- amorphous In-Ga-Zn oxide (In:Ga:Zn = 4:1:1), In atom (bonded to 5 O; to 6 O without the defect; 2.45 Å from the defect) at interstitial H (charge -1; as a hydroxyl; nearest metals Ga at 2.3 Å, In at 2.4 Å, In at 2.6 Å, Zn at 2.7 Å and In at 2.7 Å): HSE06 on r2SCAN geometries (remark: such values missed their lab check, which had only other elements; a learned potential made the glass; metals trap two of the electrons, and in HSE06 such forms are almost never as stable as charge +1) ¹¹⁵In NMR quadrupolar coupling parameter C_Q 147 MHz
- low-density a-InGaZnO4 (ρ = 5.53 g/cm³), In atom (with a share of the trapped electrons; neighbours O at 2.14, 2.21, 2.23 and 2.29 Å; nearest metal Zn at 2.57 Å; 1.68 Å from the defect) at an O vacancy (charge 0; the missing O was bonded to 3 In and 1 Zn; nearest metals In at 1.7 Å, Zn at 2.0 Å, In at 2.5 Å, In at 2.9 Å and In at 2.9 Å): LAK on r2SCAN geometries (remark: such values missed their lab check, which had only other elements; a learned potential made the glass) ¹¹⁵In NMR quadrupolar coupling parameter C_Q -200 MHz, EFG asymmetry parameter η 0.77
- amorphous In-Zn mixed oxide with a molar In-to-Zn ratio of 5:1, In atom (bonded to 5 O; 3.03 Å from the defect) at an O vacancy holding two H (charge +2; as one H on metal and a hydroxyl; the missing O was bonded to 4 In and 1 Zn; nearest metals Zn at 2.0 Å, In at 2.3 Å, In at 2.6 Å, In at 2.7 Å and In at 2.8 Å): LAK on r2SCAN geometries (remark: such values missed their lab check, which had only other elements; a learned potential made the glass) ¹¹⁵In NMR quadrupolar coupling parameter C_Q 325 MHz
- a-In–Ga–Zn–O with cation ratio In:Ga:Zn = 1:1:4, In atom (bonded to 5 O; 3.58 Å from the defect) at an O vacancy holding two H (charge 0; as two H on metals; the missing O was bonded to 1 Ga and 2 Zn; nearest metals Zn at 1.8 Å, Zn at 1.9 Å, Ga at 2.4 Å, Zn at 3.3 Å and Ga at 3.3 Å): r²SCAN (remark: such values missed their lab check, which had only other elements; a learned potential made the glass) ¹¹⁵In NMR quadrupolar coupling parameter C_Q -233 MHz, EFG asymmetry parameter η 0.42
- a-In–Ga–Zn–O with cation ratio In:Ga:Zn = 3:1:2, In atom (bonded to 6 O; 2.62 Å from the defect) at interstitial H (charge -1; as H on metal; nearest metals Zn at 1.7 Å, Ga at 1.8 Å, In at 2.6 Å, Ga at 3.2 Å and Zn at 3.2 Å): LAK on r2SCAN geometries (remark: such values missed their lab check, which had only other elements; a learned potential made the glass; usually not the lowest form at this charge) ¹¹⁵In NMR quadrupolar coupling parameter C_Q -195 MHz
- a-In–Ga–Zn–O with cation ratio In:Ga:Zn = 5:1:6, In atom (bonded to 5 O; 2.59 Å from the defect) at an O vacancy holding two H (charge +2; as one H on metal and a hydroxyl; the missing O was bonded to 3 In; nearest metals In at 2.0 Å, In at 2.3 Å, In at 2.6 Å, In at 2.9 Å and In at 3.3 Å): HSE06 on r2SCAN geometries (remark: such values missed their lab check, which had only other elements; a learned potential made the glass; the sign means little, as η is near 1) ¹¹⁵In NMR quadrupolar coupling parameter C_Q 163 MHz
- a-In–Ga–Zn–O with cation ratio In:Ga:Zn = 5:1:3, In atom (bonded to 5 O; 3.83 Å from the defect) at an O vacancy (charge +2; the missing O was bonded to 1 Ga and 2 Zn; nearest metals Zn at 2.4 Å, Zn at 2.5 Å, Ga at 2.7 Å, In at 2.9 Å and Ga at 3.4 Å): r²SCAN (remark: such values missed their lab check, which had only other elements; a learned potential made the glass; the sign means little, as η is near 1) ¹¹⁵In NMR quadrupolar coupling parameter C_Q -235 MHz, EFG asymmetry parameter η 0.91
- amorphous In-Ga mixed oxide with a molar In-to-Ga ratio of 3:1, In atom (bonded to 6 O; 3.60 Å from the defect) at interstitial H (charge +1; as a hydroxyl; nearest metals Ga at 2.5 Å, In at 2.7 Å, Ga at 2.9 Å, Ga at 3.2 Å and In at 3.2 Å): HSE06 on r2SCAN geometries (remark: such values missed their lab check, which had only other elements; a learned potential made the glass) ¹¹⁵In NMR quadrupolar coupling parameter C_Q -177 MHz
- a-In–Ga–Zn–O with cation ratio In:Ga:Zn = 2:1:1, In atom (bonded to 6 O at 2.09 to 2.35 Å), quenched, defect-free, sample ID 5: LAK on r2SCAN geometries (remark: such values missed their lab check, which had only other elements; a learned potential made the glass; the sign means little, as η is near 1) ¹¹⁵In NMR quadrupolar coupling parameter C_Q 175 MHz
- a-In–Ga–Zn–O with cation ratio In:Ga:Zn = 1:1:2, In atom (bonded to 5 O at 2.05 to 2.26 Å), quenched, defect-free, sample ID 2: r²SCAN (remark: such values missed their lab check, which had only other elements; a learned potential made the glass) ¹¹⁵In NMR quadrupolar coupling parameter C_Q 121 MHz, EFG asymmetry parameter η 0.09
- amorphous In-Ga-Zn oxide (In:Ga:Zn = 2:1:3), In atom (bonded to 5 O; to 6 O without the defect; 2.55 Å from the defect) at an O vacancy holding one H (charge +1; as H on metal; the missing O was bonded to 1 In, 1 Ga and 2 Zn; nearest metals Ga at 1.8 Å, Zn at 2.0 Å, Zn at 2.4 Å, In at 2.6 Å and Zn at 3.5 Å): HSE06 on r2SCAN geometries (remark: such values missed their lab check, which had only other elements; a learned potential made the glass) ¹¹⁵In NMR quadrupolar coupling parameter C_Q 259 MHz
- a-In2O3, In atom (bonded to 5 O; to 6 O without the defect; 3.03 Å from the defect) at interstitial H (charge -1; as H on metal; nearest metals In at 1.9 Å, In at 2.0 Å, In at 2.9 Å, In at 3.0 Å and In at 3.2 Å): HSE06 on r2SCAN geometries (remark: such values missed their lab check, which had only other elements; a learned potential made the glass; usually not the lowest form at this charge; the sign means little, as η is near 1) ¹¹⁵In NMR quadrupolar coupling parameter C_Q -106 MHz
- a-In–Ga–Zn–O with cation ratio In:Ga:Zn = 2:1:2, In atom (bonded to 5 O; 2.64 Å from the defect) at interstitial H (charge +1; as a hydroxyl; nearest metals Zn at 2.5 Å, Zn at 2.5 Å, Zn at 2.5 Å, In at 2.6 Å and In at 2.7 Å): LAK on r2SCAN geometries (remark: such values missed their lab check, which had only other elements; a learned potential made the glass; the structure isn't a minimum in HSE06) ¹¹⁵In NMR quadrupolar coupling parameter C_Q 249 MHz
- a-In–Ga–Zn–O with cation ratio In:Ga:Zn = 1:3:2, In atom (bonded to 6 O; 3.14 Å from the defect) at an O vacancy holding two H (charge +2; as one H on metal and a hydroxyl; the missing O was bonded to 1 Ga and 3 Zn; nearest metals Ga at 1.7 Å, Zn at 2.1 Å, Zn at 2.2 Å, Zn at 2.7 Å and Ga at 3.0 Å): LAK on r2SCAN geometries (remark: such values missed their lab check, which had only other elements; a learned potential made the glass; includes a lasting rearrangement of the glass) ¹¹⁵In NMR quadrupolar coupling parameter C_Q 177 MHz
- a-In–Ga–Zn–O with cation ratio In:Ga:Zn = 10:1:1, In atom (bonded to 5 O; 3.69 Å from the defect) at an O vacancy (charge +2; the missing O was bonded to 3 In; nearest metals In at 1.9 Å, In at 2.2 Å, In at 2.6 Å, In at 3.5 Å and In at 3.7 Å): LAK on r2SCAN geometries (remark: such values missed their lab check, which had only other elements; a learned potential made the glass; the structure isn't a minimum in HSE06; includes a lasting rearrangement of the glass) ¹¹⁵In NMR quadrupolar coupling parameter C_Q -216 MHz
- amorphous In-Zn mixed oxide with a molar In-to-Zn ratio of 1:1, In atom (bonded to 4 O; to 5 O without the defect; 2.38 Å from the defect) at an O vacancy (charge 0; the missing O was bonded to 3 In and 1 Zn; nearest metals In at 2.0 Å, In at 2.4 Å, Zn at 2.6 Å, In at 2.8 Å and Zn at 3.4 Å): LAK on r2SCAN geometries (remark: such values missed their lab check, which had only other elements; a learned potential made the glass) ¹¹⁵In NMR quadrupolar coupling parameter C_Q 149 MHz
- amorphous In-Zn mixed oxide with a molar In-to-Zn ratio of 1:3, In atom (bonded to 5 O; 3.49 Å from the defect) at an O vacancy holding one H (charge -1; as H on metal; the missing O was bonded to 1 In and 3 Zn; nearest metals Zn at 1.5 Å, Zn at 2.0 Å, Zn at 2.1 Å, In at 2.1 Å and In at 3.5 Å): HSE06 on r2SCAN geometries (remark: such values missed their lab check, which had only other elements; a learned potential made the glass; it may ionize in a larger cell; metals trap two of the electrons, and in HSE06 such forms are almost never as stable as charge +1) ¹¹⁵In NMR quadrupolar coupling parameter C_Q -171 MHz
- a-In–Ga–Zn–O with cation ratio In:Ga:Zn = 4:2:3, In atom (bonded to 6 O at 2.13 to 2.41 Å), quenched, defect-free, sample ID 6: LAK on r2SCAN geometries (remark: such values missed their lab check, which had only other elements; a learned potential made the glass) ¹¹⁵In NMR quadrupolar coupling parameter C_Q 157 MHz
- amorphous In-Ga mixed oxide with a molar In-to-Ga ratio of 1:1, In atom (bonded to 6 O at 2.10 to 2.28 Å), quenched, defect-free, sample ID 1: r2SCAN with semicore states (remark: such values missed their lab check, which had only other elements; a learned potential made the glass) ¹¹⁵In NMR quadrupolar coupling parameter C_Q 112 MHz
- a-In–Ga–Zn–O with cation ratio In:Ga:Zn = 3:1:1, In atom (bonded to 6 O; 3.57 Å from the defect) at an O vacancy holding two H (charge 0; as two H on metals; the missing O was bonded to 2 In and 2 Zn; nearest metals Zn at 1.9 Å, In at 2.2 Å, Zn at 2.5 Å, In at 2.5 Å and Zn at 3.0 Å): HSE06 on r2SCAN geometries (remark: such values missed their lab check, which had only other elements; a learned potential made the glass) ¹¹⁵In NMR quadrupolar coupling parameter C_Q -265 MHz
- amorphous In-Zn oxide (In:Zn = 1:5), In atom (bonded to 6 O; 3.60 Å from the defect) at an O vacancy (charge +2; the missing O was bonded to 4 Zn; nearest metals Zn at 1.9 Å, Zn at 2.3 Å, Zn at 2.3 Å, Zn at 2.6 Å and Zn at 3.1 Å): LAK on r2SCAN geometries (remark: such values missed their lab check, which had only other elements; a learned potential made the glass) ¹¹⁵In NMR quadrupolar coupling parameter C_Q 110 MHz
- amorphous In-Ga mixed oxide with a molar In-to-Ga ratio of 1:2, In atom (bonded to 6 O; 3.89 Å from the defect) at interstitial H (charge +1; as a hydroxyl; nearest metals Ga at 2.3 Å, In at 2.5 Å, In at 2.5 Å, Ga at 2.7 Å and Ga at 2.9 Å): r²SCAN (remark: such values missed their lab check, which had only other elements; a learned potential made the glass) ¹¹⁵In NMR quadrupolar coupling parameter C_Q 124 MHz, EFG asymmetry parameter η 0.59
- a-In–Ga–Zn–O with cation ratio In:Ga:Zn = 3:2:1, In atom (with a share of the trapped electrons; neighbours O at 2.11, 2.12, 2.23 and 2.63 Å; nearest metal In at 2.86 Å; 2.5 Å from the defect) at an O vacancy holding one H (charge -1; as H on metal; the missing O was bonded to 2 In and 1 Zn; nearest metals In at 2.0 Å, Zn at 2.3 Å, In at 2.5 Å, Ga at 2.8 Å and Ga at 3.4 Å): r²SCAN (remark: such values missed their lab check, which had only other elements; a learned potential made the glass; it may ionize in a larger cell; metals trap two of the electrons, and in HSE06 such forms are almost never as stable as charge +1) ¹¹⁵In NMR quadrupolar coupling parameter C_Q -328 MHz, EFG asymmetry parameter η 0.59